Relaxed structures from a DFT study of these cases:
- cleavage on the (10-11) plane of TiB2 (P6/mmm); AlB2-type structure
- the (10-11) surface of TiB2 (P6/mmm); AlB2-type structure, cut between atomic planes 1.36 Å apart, with B outermost on both sides

They can include metastable forms, forms that only their symmetry keeps from distorting, and reference structures, such as a clean host or a free molecule. Many lattices were held, and may come from another functional. Learned potentials proposed many of the starting structures, and made any amorphous part.

A slab (16 B and 8 Ti atoms), relaxed in r2SCAN with the first 6 atoms held:
24
Lattice="3.0246 0 0 1.5123 4.1531 0 0 0 27.4" pbc="T T F"
B 1.512 0.103 12.348
Ti 1.512 2.455 12.687
B 3.025 0.654 13.026
B 3.025 1.755 14.381
Ti 3.025 4.107 14.719
B 1.512 2.306 15.058
B 3.025 3.363 6.335
Ti 1.512 1.687 6.621
B 1.512 3.991 6.805
B 3.025 0.958 8.247
Ti 3.025 3.316 8.649
B 1.512 1.512 8.939
B 1.512 2.605 10.32
Ti 3.025 0.808 10.651
B 3.025 3.158 10.99
B 1.512 3.403 16.416
Ti 3.025 1.601 16.756
B 3.025 3.957 17.086
B 1.512 0.896 18.467
Ti 1.512 3.245 18.757
B 3.025 1.45 19.16
B 3.025 2.571 20.601
Ti 1.512 0.722 20.786
B 1.512 3.199 21.072
